Calculated properties

Au1 Ni2 Sn1 [Amm2, orthorhombic] / DFT (r2SCAN) / reflectance at 589 nm 50.12 % / refractive index at 589 nm 2.430 / extinction coefficient at 589 nm 2.779 / refractive index at 193 nm 1.557 / extinction coefficient at 193 nm 2.077
Mg1 Mn1 O6 Te1 [P312, trigonal], 6 GPa / PET-OMat-S (machine-learned potential) (remark: not the ground state) / volume 10.7 Å³/atom
Ge1 Li2 Se4 Sr1 [I-42m, tetragonal] / hybrid DFT (HSE06) / theoretical smallest direct gap 2.278 eV / median energy of the optical transitions 6.617 eV
As1 Cu1 Se1 [Pbcn, orthorhombic] / hybrid DFT (HSE06) / theoretical smallest direct gap 0.631 eV
manganese aluminum (MnAl) [P4/mmm, tetragonal], UUD spin structure / DFT (PBEsol) / theoretical band gap 0.00 eV
C4F6 [R-3m], +3% biaxial strain in the (0001) plane, other dimensions held / r2SCAN+D3(BJ) / theoretical band gap 6.59 eV
Hf3Pt5 [Pbam] / DFT (r2SCAN) / bulk modulus 208 GPa
Bi1 K2 S4 Y1 [P2/m, monoclinic] / DFT (PBEsol) / static dielectric constant 18.6